DFT results

CaLaAgTe3 (P21/m), (010) surface, 4.3 Å film by vdW-DF-cx => calculated energy gap 1.75 eV
tetragonal Fe1 La1 Si3 (#107) by r2SCAN+rVV10 => calculated energy gap 0.00 eV
monoclinic Ba1 Br2 H1 (#6) by DFT-PBEsol => calculated energy gap 4.71 eV
trigonal F6 Mn2 Sn1 (#162), (11-20) face, thickness t = 11.1 Å by HSE03 => calculated energy gap 4.24 eV
orthorhombic Co1 Ge2 La1 (#63) by DFT-HSE06 => calculated energy gap 0.00 eV
orthorhombic Ge2 O6 Ti1 (#21) by revTPSS => calculated energy gap 4.31 eV
Ca2Ir2GaGe (P4mm) by DFT-HSE06 => calculated energy gap 0.00 eV
Li2BaCaBi2 (C2/m) by DFT-r2SCAN => calculated energy gap 0.59 eV
rhombohedral Ca1 H1 Sb1 Zn1 (#166) by DFT-HSE06 => calculated energy gap 1.17 eV
cubic Co1 Ni1 Zn1 Zr1 (#216) by DFT-r2SCAN => calculated energy gap 0.00 eV
hexagonal Au1 Ba4 Rh2 Zn1 (#187), (11-20) face, thickness t = 11.3 Å by DFT-HSE06 => calculated energy gap 0.00 eV
LaBiO3 (P21/c), (010) surface, 12.7 Å film by HISS+SOC (remark: doubtful: the cells may differ in a second way, such as a distortion that only some of them made, so their differences needn't come from the stated change) => calculated energy gap 3.58 eV
rhombohedral Ge2 Te3 (#166) by mBEEF => calculated energy gap 0.00 eV
HgSb2, (110) film, about 10 Å thick, with As for the outermost Sb by DFT-HSE06 => calculated energy gap 0.00 eV
monoclinic O6 Sc1 Sr2 Zr1 (#14), (010) face, thickness t = 8.7 Å by DFT-HSE06 => calculated energy gap 0.00 eV
CuI (P-3m1), sheet, 3 layers by HISS+SOC => calculated energy gap 3.26 eV; vs experiment: bulk CuI (sphalerite, F-43m): band gap 2.95 eV (298 K, direct)